According to PBEsol, intermetallic Sc2Rh4CdAl (P4/mmm) (remark: without LO-TO splitting) has a maximum zone-center phonon frequency (no LO-TO splitting) of 323 1/cm.
At the AK13 level, C5H3I2N (Fmm2) (at 3 gigapascals) shows an effective mass of electrons of 1.04 m₀.